{"compound": "Fe2 Pd1 Sc8", "space_group": "C2/m, No. 12", "method": "DFT-r2SCAN", "resistivity times mean free path along worst axis [×10⁻¹⁶ Ω m²]": 46.7}
{"compound": "Al1 Hf1 Ir1", "space_group": "Pnma, No. 62", "method": "DFT-r2SCAN", "resistivity times mean free path along worst axis [×10⁻¹⁶ Ω m²]": 26.1}
{"compound": "Ca2 Rh1 Si2", "space_group": "C2/m, No. 12", "method": "DFT-r2SCAN", "resistivity times mean free path along worst axis [×10⁻¹⁶ Ω m²]": 57.8}
{"compound": "Si3 Sr2 Zn1", "space_group": "Fmmm, No. 69", "method": "DFT-r2SCAN", "resistivity times mean free path along worst axis [×10⁻¹⁶ Ω m²]": 46.0}
{"compound": "B1 Ga2 Ir3", "space_group": "Pmm2, No. 25", "method": "DFT-r2SCAN", "resistivity times mean free path along worst axis [×10⁻¹⁶ Ω m²]": 18.9}
{"compound": "Nb1 Ni1 Ru2", "space_group": "P4/mmm, No. 123", "method": "DFT-r2SCAN", "resistivity times mean free path along worst axis [×10⁻¹⁶ Ω m²]": 8.51}
{"compound": "VRu2Rh", "space_group": "P4/mmm", "method": "DFT-r2SCAN", "resistivity times mean free path along worst axis [×10⁻¹⁶ Ω m²]": 5.73}
{"compound": "C3 Cr4 Nb2 Si3", "space_group": "C2/c, No. 15", "method": "DFT-r2SCAN", "resistivity times mean free path along worst axis [×10⁻¹⁶ Ω m²]": 24.0}
{"compound": "Cu1 P2", "space_group": "C2/c, No. 15", "method": "DFT-r2SCAN", "resistivity times mean free path along worst axis [×10⁻¹⁶ Ω m²]": 31.8}
{"compound": "RuCu4Zn5", "space_group": "Pmmm", "method": "DFT-r2SCAN", "resistivity times mean free path along worst axis [×10⁻¹⁶ Ω m²]": 20.6}
{"compound": "Ca3 Pd4 Sr3", "space_group": "Amm2, No. 38", "method": "DFT-r2SCAN", "resistivity times mean free path along worst axis [×10⁻¹⁶ Ω m²]": 66.8}
{"compound": "Mg4 Pd2 Y1", "space_group": "P4₂/mnm, No. 136", "method": "DFT-r2SCAN", "resistivity times mean free path along worst axis [×10⁻¹⁶ Ω m²]": 15.1}